Q: What does r2SCAN+rVV10 give for OH-terminated α-quartz SiO2(0001) (9.7 geminal OH per nm²) after uptake of 0.7 HCl per nm² (1.44 nm² cell) (remark: from a provisional projection)?
A: The ⟨ICOHP⟩ of Cl–H bonds, added Cl bound to 1 H is -7.37 eV and the mean ICOBI per Cl–H bond, added Cl with 1 H neighbors is 0.79.